DFT results

We ran optB88-vdW//rev-vdW-DF2 on H2O adsorbed on Si-terminated HfSi(210) (axes b < c < a) (remark: the same calculation in rev-vdW-DF2 missed its lab check) and found that its adsorption energy E_ads (negative = bound) is -0.98 eV.

We ran r²SCAN on calcium- and titanium-codoped wurtzite AlN, with 12.5% and 12.5% of cation sites occupied, respectively (stress-free, one quasi-random Al36Ca6Ti6N48 cell) and found that its static k value perpendicular to the c-axis at fixed strain is 9.67 and its κ33 (static, fixed strain) is 11.64.

When the O-transfer step from adsorbed MoOI2 to the Mo(110) surface, MoOI2* → MoI2* + O* is calculated with RPBE//rev-vdW-DF2 (remark: this method puts whole depositions too far uphill; a bond is so stretched that an adsorbate may be little more than its pieces), the ΔrE for separately adsorbed species is -0.61 eV.

When the first intermediate in the aqueous oxidation of the Si-Si bond of Si(OH)3-SiH3 (a cluster model of silicon) by H2O2 with HCl (3 further explicit waters, etchant at 1 mol/L, its parts already together, multistep oxidation; at this point: adduct) is calculated with ωB97M-V/SMD//B3LYP-D4, the Wiberg bond index of the Si–Si bond to the leaving group is 0.90, the IAO partial charge of the central Si is 1.50 e and the IAO charge on the leaving Si is 0.31 e.